DFT results

According to r²SCAN, Hf$_{2}$Ge (I4/mcm) has a r²SCAN adsorption energy of O of -3.245 eV.
At the r²SCAN level, a MgPt$_{7}$Si$_{2}$(116) slab (I4/mmm) shows a r²SCAN adsorption energy of O of 0.49 eV, a DFT-r2SCAN OH adsorption energy of -0.33 eV and a r2SCAN adsorption energy of O relative to that of OH of 0.82 eV.
At the r²SCAN level, an Y$_{2}$Rh$_{2}$In(201) slab (P4/mbm) (slab: large) shows a r²SCAN adsorption energy of O of -1.838 eV.
According to r²SCAN, the (111) surface of NbMnCo4 (F-43m) has a r²SCAN adsorption energy of O of -1.71 eV, a r²SCAN adsorption energy of C of 1.73 eV and a carbon adsorption energy minus oxygen adsorption energy with the r2SCAN meta-GGA functional of 3.438 eV.
According to r²SCAN, the (100) surface of SrB6 (Pm-3m) (slab: large) has a r²SCAN adsorption energy of O of -2.617 eV.
At the r²SCAN level, a FeNiPt$_{2}$(111) slab (P4/mmm) shows a r²SCAN adsorption energy of O of 0.23 eV, a r²SCAN adsorption energy of C of 2.77 eV and a carbon adsorption energy minus oxygen adsorption energy with the r2SCAN meta-GGA functional of 2.547 eV.
According to r²SCAN, a TiGeSi(131) slab (Cmcm) (slab: large) has a r²SCAN adsorption energy of O of -1.23 eV.
According to r²SCAN, the (011) surface of NdMn6Ge6 (Amm2) has a r²SCAN adsorption energy of O of -0.93 eV, a r²SCAN adsorption energy of N of -1.25 eV and a nitrogen adsorption energy minus oxygen adsorption energy with the r2SCAN meta-GGA functional of -0.316 eV.